{"compound": "monoclinic HfO₂", "system": "Ca–C defect pair (Ca(Hf)–C(O)), charge 0, spin 1, on the O site with 3 Hf at a mean 2.08 Å, about C1 symmetry, nucleus: O with 3 Hf at 2.02 to 2.10 Å, 2.67 Å from the atom with the most spin", "method": "hybrid DFT (HSE06)", "¹⁷O A-tensor eigenvalue of smallest magnitude [MHz]": -7.13, "¹⁷O HFC principal value Aii (second largest in magnitude) [MHz]": -7.20, "largest-magnitude principal value of the ¹⁷O hyperfine tensor [MHz]": -19.1, "core spin-polarisation contribution to A_iso(¹⁷O) [MHz]": 3.01}